{"formula": "cubic AuPt7", "sg": "No. 225", "xc": "DFT (LDA)", "theoretical E_gap [eV]": 0.0}
{"formula": "Sc2Au2SnGe", "sg": "P-4m2", "case": "neutral Sc vacancy (site 1 of 2), 24-atom cell, from the pure elements", "xc": "PET-OMat-S (machine-learned potential)", "E_f [eV]": 3.0}
{"formula": "hexagonal MoRu", "sg": "No. 187", "xc": "DFT (LDA)", "electronic DOS in a window of about ±0.2 eV centered on the Fermi energy [states/eV per atom]": 0.932, "average electron speed at the Fermi level [10⁵ m/s]": 4.909}
{"formula": "C15 LaNi2", "case": "point defect Pt_Ni, 1 in 16", "xc": "PET-OMat-S (machine-learned potential)", "substitution energy E_sub [eV]": -1.3}
{"formula": "trigonal AsIn3PSb(11-20) surface", "sg": "No. 156", "case": "8.7 Å film", "xc": "DFT-PBE", "ionization energy [eV]": 4.9}
{"formula": "rhombohedral BaBrPYb", "sg": "No. 160", "xc": "PET-OMat-S (machine-learned potential)", "remark": "doubtful: it relaxed to a cell whose proportions differ from the given one's by over 8%", "lowest zone-centre optic mode frequency (negative when imaginary) [cm⁻¹]": 72.49}
{"formula": "tetragonal silver niobate", "lab value": "a = 5.582, c = 3.959 Å (tetragonal P4/mbm, 733 K); AgNbO3 (phase not stated): density = 6.8 g/cm³ (theoretical (X-ray) density)", "xc": "DFT-PBEsol", "lattice parameter along the a axis [Å]": 5.497, "unit-cell edge length c [Å]": 3.950, "ρ [g/cm³]": 6.924, "mean distance to the closest neighbouring atom [Å]": 2.083, "mean interatomic distance between niobium and its 6 nearest neighbouring atoms [Å]": 1.986}
{"formula": "orthorhombic Ge4ScTa", "sg": "No. 22", "xc": "DFT-PBE", "cell volume per atom [Å³/atom]": 17}
{"formula": "tetragonal NiZr2(101) surface", "sg": "No. 140", "case": "4.0 Å film", "xc": "DFT-PBE", "remark": "doubtful: it includes the strain energy of another functional's geometry", "specific surface energy [J/m²]": 1.7}
{"formula": "orthorhombic GeO8Sn3", "sg": "No. 47", "xc": "SevenNet-0 (machine-learned potential)", "ΔHf [eV atom⁻¹]": -1.6}
{"formula": "orthorhombic Mo2Si8TaW", "sg": "No. 47", "case": "neutral point defect V_Si (next to 4 Mo, 5 Si and 1 Ta), 24-atom cell", "xc": "DFT-PBEsol", "electronic DOS in a window of about ±0.4 eV centered on the Fermi energy [states/eV per atom]": 0.347}
{"formula": "HfZrO4", "sg": "P21/m", "case": "F substituting for O (site 3 of 4), 12.5% F", "xc": "DFT-r2SCAN", "net spin magnetic moment per cell [Bohr magnetons]": 1, "largest atomic spin magnetic moment [Bohr magnetons]": 0.352}
{"formula": "MgZn4Te5", "sg": "Cm", "case": "neutral Te vacancy (site 4 of 5), 30-atom cell", "xc": "DFT-r2SCAN", "theoretical maximum gap around the Fermi energy [eV]": 1.851, "theoretical energy separation between the highest filled and lowest empty states [eV]": 1.851}
{"formula": "orthorhombic Al3Cu2Ir(010) surface", "sg": "No. 65", "case": "12.5 Å film", "xc": "optB88-vdW", "electronic DOS in a window of about ±0.2 eV centered on the Fermi energy [states/eV per atom]": 0.299}
{"formula": "tetragonal Co3Fe2Ni3", "sg": "No. 99", "case": "point defect Zn_Ni (next to 4 Co, 4 Fe and 4 Ni), 8.33% Zn", "xc": "DFT-PBEsol", "electronic DOS in a window of about ±0.4 eV centered on the Fermi energy [states/eV per atom]": 0.919, "DOS spin polarization near EF [%]": -43.70, "net spin magnetic moment per cell [Bohr magnetons]": 45.91, "largest atomic spin magnetic moment [Bohr magnetons]": 2.660}
{"formula": "monoclinic CdO7Zn6", "sg": "No. 12", "xc": "DFT-PBE", "lattice parameter along the a axis [Å]": 10.29, "unit cell dimension b [Å]": 3.097, "unit-cell edge length c [Å]": 9.413, "β angle of the conventional unit cell [°]": 95.69}